Simulation summary

At the DD-r2SCAN level, Ba on Hf's site in monoclinic HfO2 (P21/c) (net spin 1 μB at charge -1 and 0 μB at charge -2) (remark: one charge is never the lowest (negative U); the host also self-traps holes; from an extrapolated curve; such barriers missed their lab check, and real ones can be far lower) shows a classical thermal barrier for hole capture from the 1D configuration-coordinate model, starting charge state -2 of 0.16 eV.